DFT results

CsCl-type SiCo
functional: DFT (PBEsol)
remark: doubtful: the cell is unstable against strain in DFT
polycrystalline shear modulus in the Voigt-Reuss-Hill approximation: 38.98 GPa
VRH Young's modulus: 110.7 GPa
elastic constant C11: 244.8 GPa
elastic constant C12: 223.9 GPa
elastic constant C44: 86.07 GPa
Poisson's ratio (Hill): 0.420

hexagonal ordered Mo0.5W0.5SSe (space group #187)
functional: r2SCAN meta-GGA
conduction-band effective mass: 0.50 mₑ

tetragonal ordered Hf0.5Zr0.5GeO4 (space group #82), -2% equibiaxial strain in (001)
functional: HSE06@PBE
theoretical lowest direct bandgap: 6.332 eV

rhombohedral Al2NP (space group #160)
functional: DFT-LDA
average volume per atom: 14.6 Å^3/atom

Mo2Se3Te (space group Pmm2)
functional: PBE+D3(BJ)
first-shell Se bond distance (max.): 2.542 Å

RuNi (space group P4/mmm), +1.5% uniaxial strain along [100]
functional: DFT-LDA
density of electronic states g(E) within roughly 0.2 eV on either side of the Fermi level: 1.330 states/eV per atom
mean carrier speed at the Fermi energy: 3.870 10⁵ m/s
strain energy: 2.163 meV per atom
uniaxial stress σ (positive in tension): 3.692 GPa

SnCdBi4Te8, atomically thin sheet
functional: r2SCAN meta-GGA
remark: doubtful
conduction band minimum below the vacuum level: 5.13 eV

rhombohedral ScBi2FeO6 (space group #146), +2% equibiaxial strain in (0001)
functional: DFT (PBEsol)
remark: not the ground state
average volume per atom: 13.2 Å^3/atom